Simulation summary

Within ωB97M-V/C-PCM//B3LYP-D4, HfO2 etching by aqueous HF2⁻ plus NH4⁺ (cluster Hf(OH)3-OHf(OH)3, Hf-O bond broken) (via initial addition of the incoming ligand to the metal, 1 M etchant as a preformed complex, 3 added explicit waters) (remark: this method missed its lab check; includes the metal's uptake of water; the metal may hold too few waters; forms with a further bridge, which can be much lower, were left out) is found to have a ΔGRC relative to isolated reactants (T = 25 °C) of -113.2 kJ mol⁻¹, a ΔG of TS1 for Hf-F bond formation at 25 °C with respect to the separate reactants of -93.8 kJ mol⁻¹, a Gibbs free energy of the intermediate (bond intact, new non-water ligand on the metal) relative to the separated reactants at 25 °C of -222.2 kJ mol⁻¹, a ΔG_TS2 relative to the free reactants (Hf-O breaking, T = 25 °C) of -136.3 kJ mol⁻¹ and a Gibbs free energy of the product complex relative to the separated reactants at 25 °C of -173.0 kJ mol⁻¹.
OH⁻-induced cleavage in water of the Si–Ge bond in a Si(OSiH3)(GeH3)2-GeH3 cluster representing SiGe below its native oxide layer (explicit solvation by 3 further H2O, 1 mol dm⁻³ etchant, by an associative mechanism) was studied in ωB97M-V/C-PCM//B3LYP-D4 (remark: this method missed its lab check), where its ΔGRC relative to isolated reactants (T = 25 °C) equals 44.8 kJ mol⁻¹, its relative free energy ΔG of the adduct IM1 at 25 °C (separated reactants taken as zero) equals -7.8 kJ mol⁻¹, its ΔG_TS2 relative to the free reactants (Si-Ge breaking, T = 25 °C) equals -8.1 kJ mol⁻¹, its G(INT2) − G(separated reactants) at 25 °C (bond broken, new group on the center) equals -26.6 kJ mol⁻¹, its G(TS3, H transfer) − G(isolated reactants) at 25 °C equals -14.3 kJ mol⁻¹ and its Gibbs free energy of the product complex relative to the separated reactants at 25 °C equals -94.6 kJ mol⁻¹.
Within LC-ωPBE-D3(BJ)/SMD//B3LYP-D4, Si-O bond breaking by HF(aq) in SiO2 modeled as a Si(OH)3-OSiH3 cluster (explicit solvation by 3 further H2O, 1 mol dm⁻³ etchant, by an associative mechanism) (remark: this method missed its lab check) is found to have a ΔGRC relative to isolated reactants (T = 25 °C) of 18.1 kJ mol⁻¹, a G(TS1) − ΣG(isolated reactants) at 25 °C (Si–F bond formation and 2 H transfers) of 59.0 kJ mol⁻¹, a relative free energy ΔG of the adduct IM1 at 25 °C (separated reactants taken as zero) of 38.7 kJ mol⁻¹, a Gibbs free energy of the second intermediate (adduct) relative to the separated reactants at 25 °C of 42.8 kJ mol⁻¹ and a Gibbs free energy of the product complex relative to the separated reactants at 25 °C of 16.8 kJ mol⁻¹.
Within ωB97M-V/SMD//B3LYP-D4, Si–N bond cleavage by HF2⁻ at Si(OH)2-NH in the Si(OH)2NH(SiH2NH)3 ring (silicon nitride cluster model) in aqueous solution (explicit solvation by 3 further H2O, 1 mol dm⁻³ etchant, by an associative mechanism) (remark: this method missed its lab check) is found to have a ΔGRC relative to isolated reactants (T = 25 °C) of 17.2 kJ mol⁻¹, a ΔG of TS1 for Si-F bond formation at 25 °C with respect to the separate reactants of 38.9 kJ mol⁻¹, a relative free energy ΔG of the adduct IM1 at 25 °C (separated reactants taken as zero) of 26.8 kJ mol⁻¹, a G(TS2, 2 H transfers) − G(separated reactants) at 25 °C of 54.3 kJ mol⁻¹, a Gibbs free energy of the second intermediate (adduct) relative to the separated reactants at 25 °C of 11.6 kJ mol⁻¹ and a G(INT3, adduct) − G(separated reactants) at 25 °C of 18.8 kJ mol⁻¹.
Within r2SCAN-D4/SMD//B3LYP-D4, the aqueous cleavage of the Si-B bond of Si(OH)3-BH3⁻ (a cluster model of boron-doped silicon) by OH⁻ (microsolvated by 3 additional H2O, c(etchant) = 1 mol/L, dissociative path) (remark: this method missed its lab check; continuum solvation is poor at so high a charge) is found to have a ΔGRC relative to isolated reactants (T = 25 °C) of 7.1 kJ mol⁻¹, a Gibbs energy of the first transition state relative to the separated reactants (Si-B breaks and 2 H transfers, 25 °C) of 106.6 kJ/mol, a Gibbs free energy of the intermediate (bond cleaved, nothing in its place) relative to the separated reactants at 25 °C of 15.0 kJ mol⁻¹, a G(TS2) − ΣG(isolated reactants) for the Si–O bond-forming step at 25 °C of 47.1 kJ mol⁻¹ and a Gibbs free energy of the product complex relative to the separated reactants at 25 °C of -111.2 kJ mol⁻¹.
Within PBE0-D3(BJ)/SMD//B3LYP-D4, the breaking of the Si–N bond by an aqueous OH⁻ ion in a Si(OSiH3)2(NH2)-NHSiH3 cluster representing silicon oxynitride (explicit solvation by 3 further H2O, 1 mol dm⁻³ etchant, by an associative mechanism) (remark: this method missed its lab check) is found to have a ΔGRC relative to isolated reactants (T = 25 °C) of 31.1 kJ mol⁻¹, a ΔG of TS1 for Si-O bond formation at 25 °C with respect to the separate reactants of 52.2 kJ mol⁻¹, a relative free energy ΔG of the adduct IM1 at 25 °C (separated reactants taken as zero) of 17.7 kJ mol⁻¹, a ΔG(separated reactants → TS2) at 25 °C (H transfer) of 42.2 kJ mol⁻¹, a Gibbs free energy of the second intermediate (adduct) relative to the separated reactants at 25 °C of 39.4 kJ mol⁻¹ and a free energy of the third transition state (Si-N bond breaking) with respect to the isolated reactants at 25 °C of 44.8 kJ mol⁻¹.
V-O bond breaking by HF(aq) in V2O5 modeled as a VO(OH)2-OVO(OH)2 cluster (with 3 extra explicit water molecules and 1 M etchant, route where the new group first attaches to the metal) was studied in PBE0-D3(BJ)/SMD//B3LYP-D4 (remark: this method missed its lab check; includes the metal's uptake of water; the metal may hold too few waters; forms with a further bridge, which can be much lower, were left out), where its ΔGRC relative to isolated reactants (T = 25 °C) equals 19.0 kJ mol⁻¹, its ΔG of TS1 for V-F bond formation at 25 °C with respect to the separate reactants equals 35.6 kJ mol⁻¹, its Gibbs free energy of the intermediate (bond intact, new non-water ligand on the metal) relative to the separated reactants at 25 °C equals -8.9 kJ mol⁻¹, its ΔG_TS2 relative to the free reactants (V-O breaking, T = 25 °C) equals 54.4 kJ mol⁻¹ and its Gibbs free energy of the product complex relative to the separated reactants at 25 °C equals 22.8 kJ mol⁻¹.
Within r2SCAN-D4/SMD//B3LYP-D4, the aqueous cleavage of the B-O bond of B(OH)2-OPO(OH)2 (a cluster model of borophosphosilicate glass) by water (helped by H3PO4) (explicit solvation by 3 further H2O, 1 mol dm⁻³ etchant, by an associative mechanism) (remark: this method missed its lab check) is found to have a ΔGRC relative to isolated reactants (T = 25 °C) of -18.2 kJ mol⁻¹, a ΔG of TS1 for B-O bond formation at 25 °C with respect to the separate reactants of 10.3 kJ mol⁻¹, a relative free energy ΔG of the adduct IM1 at 25 °C (separated reactants taken as zero) of -22.8 kJ mol⁻¹, a Gibbs free energy of the second intermediate (adduct) relative to the separated reactants at 25 °C of -17.3 kJ mol⁻¹, a free energy of the third transition state (B-O bond breaking) with respect to the isolated reactants at 25 °C of 5.6 kJ mol⁻¹ and a Gibbs free energy of the product complex relative to the separated reactants at 25 °C of -34.5 kJ mol⁻¹.
Ga–N bond cleavage in GaCl2(H2O)-NH2 (a cluster model of GaN) by OH⁻ in aqueous solution (with 3 extra water molecules treated explicitly, 1 mol L⁻¹ etchant, via hydrolysis) was studied in LC-ωPBE-D3(BJ)/SMD//B3LYP-D4 (remark: this method missed its lab check; includes the metal's uptake of water; the metal may hold too few waters), where its ΔGRC relative to isolated reactants (T = 25 °C) equals -19.5 kJ mol⁻¹, its free energy change from the separate reactants to the Ga-N bond-breaking transition state at 25 °C equals 7.5 kJ mol⁻¹ and its Gibbs free energy of the product complex relative to the separated reactants at 25 °C equals -10.9 kJ mol⁻¹.
Si-Si scission by H2O(l) (Si model cluster: Si(OH)3-SiH2OH) (3 additional explicit water molecules, pure water, associative mechanism) was studied in DLPNO-CCSD(T)/CBS//B3LYP-D4 plus ωB97M-V/SMD solvation (remark: this method missed its lab check), where its ΔGRC relative to isolated reactants (T = 25 °C) equals 7.5 kJ mol⁻¹, its relative free energy ΔG of the adduct IM1 at 25 °C (separated reactants taken as zero) equals 96.4 kJ mol⁻¹, its Gibbs free energy of the second intermediate (adduct) relative to the separated reactants at 25 °C equals 51.7 kJ mol⁻¹, its Gibbs energy of the third transition state relative to the separated reactants (Si-Si breaks and H transfer, 25 °C) equals 122.1 kJ/mol, its Gibbs free energy of intermediate 3 (bond cleaved, new group on the central atom) relative to the separated reactants at 25 °C equals 71.0 kJ mol⁻¹ and its ΔG‡ of TS4 measured from the separated reactants at 25 °C (step with 3 H transfers) equals 90.0 kJ mol⁻¹.
Within r2SCAN-D4/SMD//B3LYP-D4, the aqueous SiH3-NHSiH3 + H2O reaction assisted by H3PO4 (Si–N cleavage, cluster model of hydrogen-rich nitride or polysilazane) (explicit solvation by 3 further H2O, 1 mol dm⁻³ etchant, by an associative mechanism) (remark: this method missed its lab check) is found to have a ΔGRC relative to isolated reactants (T = 25 °C) of 31.4 kJ mol⁻¹, a ΔG of TS1 for Si-O bond formation at 25 °C with respect to the separate reactants of 51.0 kJ mol⁻¹, a Gibbs energy of the addition intermediate at 25 °C measured from the isolated reactants of 26.9 kJ mol⁻¹ and a Gibbs free energy of the product complex relative to the separated reactants at 25 °C of -23.1 kJ mol⁻¹.
aqueous-phase Si–N bond breaking by H2SO4 in silicon nitride modeled by the Si(NHSiH3)2F-NHSiH3 cluster (explicit solvation by 3 extra waters, 1 molar etchant in preassociated form, associative channel) was studied in LC-ωPBE-D3(BJ)/SMD//B3LYP-D4 (remark: this method missed its lab check), where its ΔGRC relative to isolated reactants (T = 25 °C) equals 10.4 kJ mol⁻¹, its G(TS1) − ΣG(isolated reactants) at 25 °C (Si–O bond formation and 2 H transfers) equals 23.5 kJ mol⁻¹, its Gibbs energy of the addition intermediate at 25 °C measured from the isolated reactants equals 0.5 kJ mol⁻¹, its ΔG_TS2 relative to the free reactants (Si-N breaking, T = 25 °C) equals 21.9 kJ mol⁻¹ and its Gibbs free energy of the product complex relative to the separated reactants at 25 °C equals -52.8 kJ mol⁻¹.
the aqueous cleavage of the Sn-O bond of Sn(OH)3-OSn(OH)3 (a cluster model of SnO2) by HO2⁻ (keeping its O-O bond) (3 further explicit waters, etchant at 1 mol/L, a path on which the metal first binds the new group) was studied in ωB97M-V/SMD//B3LYP-D4 (remark: this method missed its lab check; includes the metal's uptake of water; the metal may hold too few waters; forms with a further bridge, which can be much lower, were left out), where its ΔGRC relative to isolated reactants (T = 25 °C) equals -107.5 kJ mol⁻¹, its ΔG of TS1 for Sn-O bond formation at 25 °C with respect to the separate reactants equals -106.9 kJ mol⁻¹, its relative free energy ΔG of IM1 at 25 °C (bond still intact, new ligand other than water at the metal centre, separated reactants taken as zero) equals -118.5 kJ mol⁻¹, its G(TS2, 2 H transfers) − G(separated reactants) at 25 °C equals -99.0 kJ mol⁻¹, its G_rel of intermediate 2 after coordination of a new non-water ligand to the metal and before bond cleavage (25 °C, reference: separated reactants) equals -123.2 kJ mol⁻¹ and its free energy of the third transition state (Sn-O bond breaking) with respect to the isolated reactants at 25 °C equals -85.0 kJ mol⁻¹.
SiH(SiH3)2-Cl + H2O (aqueous Si-Cl cleavage assisted by HF, cluster model of halogen-etched Si) (explicit solvation by 3 further H2O, 1 mol dm⁻³ etchant, by an associative mechanism) was studied in ωB97M-V/SMD//B3LYP-D4 (remark: this method missed its lab check), where its ΔGRC relative to isolated reactants (T = 25 °C) equals 30.8 kJ mol⁻¹, its Gibbs energy of the addition intermediate at 25 °C measured from the isolated reactants equals 29.7 kJ mol⁻¹, its G_rel of the second TS (Si–Cl bond rupture with 3 H transfers, 25 °C, isolated reactants = 0) equals 33.2 kJ mol⁻¹ and its Gibbs free energy of the product complex relative to the separated reactants at 25 °C equals 21.3 kJ mol⁻¹.
the aqueous reaction of water with the SiO2 model cluster Si(OSiH3)(OH)F-OSiH3 that breaks the Si–O bond (3 additional explicit water molecules, pure water, associative mechanism) was studied in r2SCAN-D4/SMD//B3LYP-D4 (remark: this method missed its lab check), where its ΔGRC relative to isolated reactants (T = 25 °C) equals 6.2 kJ mol⁻¹, its ΔG of TS1 for Si-O bond formation at 25 °C with respect to the separate reactants equals 34.9 kJ mol⁻¹, its relative free energy ΔG of the adduct IM1 at 25 °C (separated reactants taken as zero) equals 26.2 kJ mol⁻¹, its G(TS2, 3 H transfers) − G(separated reactants) at 25 °C equals 44.3 kJ mol⁻¹, its Gibbs free energy of the second intermediate (adduct) relative to the separated reactants at 25 °C equals 39.0 kJ mol⁻¹ and its free energy of the third transition state (Si-O bond breaking) with respect to the isolated reactants at 25 °C equals 49.3 kJ mol⁻¹.
Within DLPNO-CCSD(T)/CBS//B3LYP-D4 plus ωB97M-V/SMD solvation, Si–N bond cleavage by OH⁻ at Si(OH)2-NH in the Si(OH)2NH(SiH2NH) ring (silicon nitride cluster model) in aqueous solution (explicit solvation by 3 further H2O, 1 mol dm⁻³ etchant, by an associative mechanism) (remark: this method missed its lab check) is found to have a ΔGRC relative to isolated reactants (T = 25 °C) of -2.3 kJ mol⁻¹, a ΔG of TS1 for Si-O bond formation at 25 °C with respect to the separate reactants of 45.4 kJ mol⁻¹, a Gibbs energy of the addition intermediate at 25 °C measured from the isolated reactants of -5.9 kJ mol⁻¹ and a Gibbs free energy of the product complex relative to the separated reactants at 25 °C of -107.7 kJ mol⁻¹.
Within LC-ωPBE-D3(BJ)/SMD//B3LYP-D4, the NH3-assisted Si(NH2)2F-NHSiH3 + H2O reaction (aqueous Si–N cleavage, silicon nitride cluster model) (explicit solvation by 3 further H2O, 1 mol dm⁻³ etchant, by an associative mechanism) (remark: this method missed its lab check) is found to have a ΔGRC relative to isolated reactants (T = 25 °C) of 27.0 kJ mol⁻¹, an activation free energy ΔG‡ from the isolated reactants to TS1 at 25 °C (H transfer with formation of the Si-O bond) of 49.8 kJ mol⁻¹, a relative free energy ΔG of the adduct IM1 at 25 °C (separated reactants taken as zero) of 20.7 kJ mol⁻¹, a Gibbs free energy of the second intermediate (adduct) relative to the separated reactants at 25 °C of -19.6 kJ mol⁻¹, a G(INT3, adduct) − G(separated reactants) at 25 °C of -1.3 kJ mol⁻¹ and a Gibbs free energy change at 25 °C from the separated reactants to transition state 4 (H-transfer step) of 24.3 kJ mol⁻¹.
the aqueous cleavage of the Si-O bond of Si(OCH3)2(CH2OC(O)(C(CH3)(=CH2)))-OCH3 by acid hydrolysis with H3O⁺ (3 further explicit waters, etchant at 1 mol/L, associative path) was studied in LC-ωPBE-D3(BJ)/SMD//B3LYP-D4 (remark: this method missed its lab check; probably too high, as the hydronium must stay beside the bond), where its ΔGRC relative to isolated reactants (T = 25 °C) equals 15.2 kJ mol⁻¹, its activation free energy ΔG‡ from the isolated reactants to TS1 at 25 °C (H transfer with formation of the Si-O bond) equals 67.0 kJ mol⁻¹, its relative free energy ΔG of the adduct IM1 at 25 °C (separated reactants taken as zero) equals 54.7 kJ mol⁻¹, its Gibbs free energy of the second intermediate (adduct) relative to the separated reactants at 25 °C equals 53.2 kJ mol⁻¹, its free energy of the second transition state (Si–O bond breaking and hydrogen transfer) with respect to the isolated reactants at 25 °C equals 65.9 kJ mol⁻¹ and its Gibbs free energy of the product complex relative to the separated reactants at 25 °C equals 12.2 kJ mol⁻¹.
Within DLPNO-CCSD(T)/CBS//B3LYP-D4 plus ωB97M-V/SMD solvation, the aqueous reaction of water with the SiGeSn model cluster SiH2(OH)-SnH3 that breaks the Si–Sn bond (microsolvated by 3 additional waters, in pure water, direct adduct-free channel) (remark: this method missed its lab check) is found to have a ΔGRC relative to isolated reactants (T = 25 °C) of 18.6 kJ mol⁻¹, a TS1 Gibbs energy at 25 °C referenced to the separated reactants (silicon–oxygen bond formation, silicon–tin bond cleavage and hydrogen transfer) of 65.3 kJ mol⁻¹, a G(intermediate) − G(separated reactants) at 25 °C (bond broken, new group on the center) of 35.7 kJ mol⁻¹, a ΔG(separated reactants → TS2) at 25 °C (H transfer) of 41.5 kJ mol⁻¹ and a Gibbs free energy of the product complex relative to the separated reactants at 25 °C of -65.6 kJ mol⁻¹.
Within PBE0-D3(BJ)/SMD//B3LYP-D4, the aqueous Si(OH)3-CH2CH2SiH3 + HF2⁻ reaction (Si-C bond broken, SiC or SiCO cluster model) (direct reaction in 1 M etchant without forming an adduct, 3 extra explicit solvent waters) (remark: this method missed its lab check) is found to have a ΔGRC relative to isolated reactants (T = 25 °C) of 6.0 kJ mol⁻¹, a Gibbs energy of the transition state relative to the separated reactants (Si-F forms, Si-C breaks and H transfer, 25 °C) of 162.6 kJ/mol and a Gibbs free energy of the product complex relative to the separated reactants at 25 °C of -90.9 kJ mol⁻¹.
Within LC-ωPBE-D3(BJ)/SMD//B3LYP-D4, the aqueous cleavage of the Ge-Cl bond of Ge(OH)3-Cl by H3PO4 (3 further explicit waters, etchant at 1 mol/L, associative path) (remark: this method missed its lab check) is found to have a ΔGRC relative to isolated reactants (T = 25 °C) of 17.8 kJ mol⁻¹, a ΔG of TS1 for Ge-O bond formation at 25 °C with respect to the separate reactants of 28.0 kJ mol⁻¹, a relative free energy ΔG of the adduct IM1 at 25 °C (separated reactants taken as zero) of 11.8 kJ mol⁻¹, a ΔG(separated reactants → TS2) at 25 °C (H transfer) of 29.1 kJ mol⁻¹, a Gibbs free energy of the second intermediate (adduct) relative to the separated reactants at 25 °C of 19.4 kJ mol⁻¹ and a ΔG(TS3, Ge–Cl cleavage + H transfer) vs. separated reactants at 25 °C of 24.8 kJ mol⁻¹.
Within LC-ωPBE-D3(BJ)/SMD//B3LYP-D4, the aqueous cleavage of the Si-N bond of Si(NH2)2F-NHSiH3 (a cluster model of silicon nitride) by acetic acid (explicit solvation by 3 further H2O, 1 mol dm⁻³ etchant, by an associative mechanism) (remark: this method missed its lab check) is found to have a ΔGRC relative to isolated reactants (T = 25 °C) of 22.6 kJ mol⁻¹, a ΔG of TS1 for Si-O bond formation at 25 °C with respect to the separate reactants of 29.7 kJ mol⁻¹, a relative free energy ΔG of the adduct IM1 at 25 °C (separated reactants taken as zero) of -0.2 kJ mol⁻¹, a Gibbs free energy of the second intermediate (adduct) relative to the separated reactants at 25 °C of -24.2 kJ mol⁻¹, a ΔG‡ of TS3 (step with 2 H transfers) with respect to the separated reactants at 25 °C of -14.2 kJ mol⁻¹ and a G(INT3, adduct) − G(separated reactants) at 25 °C of -36.5 kJ mol⁻¹.
the aqueous cleavage of the Si-O bond of Si(OH)2-O in the ring Si(OH)2O(SiH2O)3 (a cluster model of SiO2) by HF with H3O⁺ (explicit solvation by 3 extra waters, 1 molar etchant in preassociated form, associative channel) was studied in ωB97M-V/SMD//B3LYP-D4 (remark: this method missed its lab check), where its ΔGRC relative to isolated reactants (T = 25 °C) equals 24.9 kJ mol⁻¹, its G(TS1) − ΣG(isolated reactants) at 25 °C (Si–F bond formation and 3 H transfers) equals 59.2 kJ mol⁻¹, its Gibbs energy of the addition intermediate at 25 °C measured from the isolated reactants equals 25.9 kJ mol⁻¹, its G_rel of the second TS (Si–O bond rupture with 2 H transfers, 25 °C, isolated reactants = 0) equals 53.6 kJ mol⁻¹ and its Gibbs free energy of the product complex relative to the separated reactants at 25 °C equals 16.8 kJ mol⁻¹.
the aqueous cleavage of the Si-O bond of Si(OH)2F-OSiH3 (a cluster model of SiO2) by HO2⁻ (keeping its O-O bond) (3 further explicit waters, etchant at 1 mol/L, associative path) was studied in r2SCAN-D4/SMD//B3LYP-D4 (remark: this method missed its lab check), where its ΔGRC relative to isolated reactants (T = 25 °C) equals -32.0 kJ mol⁻¹, its ΔG of TS1 for Si-O bond formation at 25 °C with respect to the separate reactants equals 1.7 kJ mol⁻¹, its Gibbs energy of the addition intermediate at 25 °C measured from the isolated reactants equals -23.8 kJ mol⁻¹, its ΔG_TS2 relative to the free reactants (Si-O breaking, T = 25 °C) equals 29.8 kJ mol⁻¹ and its Gibbs free energy of the product complex relative to the separated reactants at 25 °C equals -7.5 kJ mol⁻¹.